| Compound | Symmetry | Theory | Lowest optical phonon at the zone centre (negative if imaginary) [cm⁻¹] |
|---|---|---|---|
| C18H18Br2N2O2 | P-1 | HSE06+D3(BJ) | 33.38 |
| CaCu2Zn3O6 | P31m, trigonal | DFT (PBEsol) | 78.66 |